With MACE-MPA-0 (machine-learned potential), we obtain for MgBa2Ca2Pd3O8 [P4/mmm] a lowest optical-branch frequency at the BZ center (negative for an imaginary mode) of -100.2 cm-1.
With SevenNet-l3i5 (machine-learned potential), we obtain for In₂Se [I4/mmm, #139] (remark: doubtful: it relaxed to a cell whose proportions differ from the given one's by over 8%; without LO-TO splitting) a highest-frequency Γ mode without LO–TO splitting of 66 cm-1.
Calculations on CCrNTi [Cm, #8] (at 4.5 GPa) with r²SCAN yield a calculated E_gap of 0.00 eV.
Calculations on zinc blende Si₀.₅Ge₀.₅ with AM05 yield a ΔH_f of 0.02 eV per atom.